compound	case	theory	remark	ΔE<sub>B</sub>(O 1s, initial state) with respect to the pristine-film O average [eV]	initial-state O 1s core-level shift (CLS) from the same atom's binding energy in the pristine structure [eV]
amorphous InGaZnO<sub>4</sub> generated with a cooling rate of 3 K/ps	O atom (bonded to 1 Ga and 3 Zn; to 1 In, 1 Ga and 2 Zn without the defect; 2.59 Å from the defect) at interstitial H (charge -1; as H on metal; nearest metals In at 1.8 Å, Zn at 1.9 Å, Zn at 2.1 Å, Zn at 2.3 Å and In at 3.2 Å)	r2SCAN	not checked against measurements; a learned potential made the glass; usually not the lowest form at this charge; includes a lasting rearrangement of the glass; without the cell's charged background, about 0.2 eV higher per unit of positive charge; with the core hole its sign may differ	0.11	-0.13